Q: What does HSE06 on r2SCAN geometries give for bulk ZnSe (F-43m) in which 3.12% of the selenium sites are occupied by iodine (impurity density 6.9×10²⁰ cm⁻³) (neutral dopants on a regular lattice, r2SCAN cell of the dopant-free crystal, SOC off) (remark: not checked against measurements; the sampled k-points may miss some valleys)?
A: The Fermi level above the conduction band edge is 1.202 eV.

Q: What does LAK on r2SCAN geometries give for rhombohedral InGaZnO4 (R3m) with Sb substituting for 11.1% of the Zn (1.4×10²¹ dopants per cm³) (gallium and zinc occupying different crystal layers, neutral dopant superlattice, r2SCAN cell parameters of the undoped host, site symmetry m (Cs), SOC excluded) (remark: not checked against measurements; another form is close in energy, and other methods may prefer it)?
A: The Fermi level above the conduction band edge is 0.849 eV.